crystal & space group & case & functional & strain energy [meV atom⁻¹] & mean in-plane stress σ$_∥$ (positive = tensile) [GPa] \\
\hline
In$_2$Ga$_3$P$_2$As$_3$ & Imm2 & +2% (001) biaxial strain & PET-MAD-S 1.6 (machine-learned potential) & 5.762 & 1.863 \\